Calculated properties

Compound & Space group & System & Functional & Result & lab value \\
\hline
titanium(IV) oxide-B & - & shear strain of +2.25% between the [001] and [010] directions & DFT-PBEsol & lowest optical phonon at the zone centre (negative if imaginary) 120.3 cm⁻¹; mean electronic relative permittivity 6.077; long-wavelength refractive index (mean over directions) 2.465 & unstrained TiO2 (phase not stated): refractive index 2.58; unstrained TiO2 (rutile, P42/mnm): electronic permittivity 7 \\
Ti4ZnInC2 & P-6m2 & - & SCAN & formation energy -0.73 eV/atom & - \\